Simulation summary

- Li4 S1 (space group I41/amd, no. 141): r²SCAN+rVV10 ρ 1.09 g/cm^3, cohesive energy (E_coh) 2.71 eV per atom, DOS at E_F 0.15 per eV per atom
- Be2 Mg1 P2 (space group P-3m1, no. 164): r²SCAN ρ 2.42 g/cm^3, energy above the convex hull of competing phases -80 meV atom⁻¹, cohesive energy (E_coh) 3.80 eV per atom